Computed values

Q: What does DFT-PBEsol give for hafnium tungsten titanium oxide (HfW2TiO8) (Cmmm, No. 65)?
A: The electronic density of states near the Fermi level (within about 0.4 eV) is 0.409 states/eV per atom.

Q: What does DFT-PBEsol give for Sn4S5SeTe2 (Cm, No. 8) ((010) in-plane biaxial strain of +1.5%) (remark: doubtful: the average over energy may be far from the value at the Fermi level itself, and can even change the other way)?
A: The electronic density of states near the Fermi level (within about 0.4 eV) is 0.179 states/eV per atom.